HSE06 gives the (100) surface of Ce2Pd2Pb [P4/mbm] (11.7 Å film) a theoretical VBM–CBM gap of 0.00 eV.

B1WC predicts that the point defect Al_In (site 1 of 2) in triclinic In2CdSeTe3 [P1] (1 out of 10) has a theoretical largest energy gap near the Fermi level of 1.777 eV and a theoretical ε(lowest unoccupied) − ε(highest occupied) of 1.777 eV.

r²SCAN+D3(BJ)-ATM gives the point defect V_Se^0 (site 4 of 4) in rhombohedral Sc2GeSe4 [R3m] (28-atom supercell, referenced to the pure elements) (remark: doubtful: it includes the strain energy of another functional's geometry) an E_f of 4.03 eV.

HSE06+D3(BJ) gives a sheet of Na2ZrCl6 [R-3] (4 layers) a theoretical VBM–CBM gap of 4.99 eV.